Simulation summary

crystal & space group & theory & result \\
\hline
Na$_{4}$Se$_{8}$UY$_{3}$ & R$\bar{3}$m, No. 166 & r2SCAN+rVV10 & Y–Se nearest-neighbor distance 2.87 angstrom; U–Se nearest-neighbor distance 2.93 angstrom; Na–Se nearest-neighbor distance 2.97 angstrom \\
Cs$_{2}$Cu$_{2}$I$_{6}$Sr & C2/m, No. 12 & r2SCAN+rVV10 & Cu–I nearest-neighbor distance 2.52 angstrom; Sr–I nearest-neighbor distance 3.21 angstrom; Cs–I nearest-neighbor distance 3.84 angstrom \\
OSSrZn & Pbca, No. 61 & r2SCAN & Zn–O nearest-neighbor distance 1.92 angstrom; Zn–S nearest-neighbor distance 2.41 angstrom; Sr–O nearest-neighbor distance 2.42 angstrom \\
BiLiNa$_{4}$O$_{5}$ & C2/m, No. 12 & r2SCAN & Li–O nearest-neighbor distance 2.02 angstrom; Bi–O nearest-neighbor distance 2.08 angstrom; Na–O nearest-neighbor distance 2.29 angstrom \\
C$_{2}$H$_{3}$MnN$_{9}$O & P2$_{1}$/c, No. 14 & r2SCAN+rVV10 & O–H nearest-neighbor distance 0.99 angstrom; N–H nearest-neighbor distance 1.03 angstrom; smallest nitrogen–nitrogen separation d$_{min}$ 1.29 angstrom; C–N nearest-neighbor distance 1.33 angstrom; Mn–O nearest-neighbor distance 2.17 angstrom \\
Al$_{6}$RhSr & P4/mmm, No. 123 & r2SCAN & Rh–Al nearest-neighbor distance 2.54 angstrom; smallest aluminum–aluminum separation d$_{min}$ 2.58 angstrom; Sr–Al nearest-neighbor distance 3.30 angstrom \\
Ce$_{3}$InS$_{6}$ & P2$_{1}$2$_{1}$2, No. 18 & r2SCAN & In–S nearest-neighbor distance 2.46 angstrom; Ce–S nearest-neighbor distance 2.84 angstrom \\
Y8Sb3Te4S & R-3m & r2SCAN+rVV10 & Y–S nearest-neighbor distance 2.83 angstrom; Y–Sb nearest-neighbor distance 3.00 angstrom; Y–Te nearest-neighbor distance 3.09 angstrom \\